Calculated properties

| Compound | Case | Functional | Metastable (-/2-) thermodynamic transition level above the valence band edge [eV] | Metastable (2-/3-) thermodynamic transition level above the valence band edge [eV] |
|---|---|---|---|---|
| monoclinic HfO2 | Sn dopant on a Hf site paired with a Ca dopant on a Hf site (Sn_Hf–Ca_Hf) | r2SCAN | 0.45 | 4.43 |